First-principles data

Na₃Ag₃Ga₈ (Immm, orthorhombic); isotropic Eliashberg theory in r²SCAN; superconducting Tc within the isotropic approximation to Eliashberg theory: 1.0 K
Zr₅Al₂C₃ (R-3m, rhombohedral); isotropic Eliashberg theory in r²SCAN; superconducting Tc within the isotropic approximation to Eliashberg theory: 0.0 K
CaErTe₂ (R-3m, rhombohedral); isotropic Eliashberg theory in r²SCAN; superconducting Tc within the isotropic approximation to Eliashberg theory: 0.0 K
La₂Au₃In₅ (Cmc2₁, orthorhombic); isotropic Eliashberg theory in r²SCAN; superconducting Tc within the isotropic approximation to Eliashberg theory: 1.0 K
HoPt (Pnma, orthorhombic); isotropic Eliashberg theory in r²SCAN; superconducting Tc within the isotropic approximation to Eliashberg theory: 0.0 K
Lu₂NS (P6₃/mmc, hexagonal); isotropic Eliashberg theory in PBEsol; superconducting Tc within the isotropic approximation to Eliashberg theory: 0.1 K
Zr₆N₅ (C2/m, monoclinic); isotropic Eliashberg theory in r²SCAN; superconducting Tc within the isotropic approximation to Eliashberg theory: 4.7 K
NiGa₅ (I4/mcm, tetragonal); isotropic Eliashberg theory in r²SCAN; superconducting Tc within the isotropic approximation to Eliashberg theory: 0.0 K
Ti₂Al₃ (P4/m, tetragonal); isotropic Eliashberg theory in r²SCAN; superconducting Tc within the isotropic approximation to Eliashberg theory: 0.0 K
Ti₄CO (I-4m2, tetragonal), spin-orbit: if heavy; isotropic Eliashberg theory in r²SCAN; superconducting Tc within the isotropic approximation to Eliashberg theory: 1.6 K
Ti₄TaN₅ (I4/m, tetragonal); isotropic Eliashberg theory in r²SCAN; superconducting Tc within the isotropic approximation to Eliashberg theory: 15.3 K
CdSc₈S₄ (I4/m, tetragonal); isotropic Eliashberg theory in r²SCAN; superconducting Tc within the isotropic approximation to Eliashberg theory: 0.3 K